First-principles data

SevenNet-l3i5 (machine-learned potential) gives ScCuOTe (#25) (+2% biaxial strain parallel to (001)) an energy relative to the unstrained cell of 7.595 meV/atom and a mean in-plane stress, positive in tension of 3.216 GPa.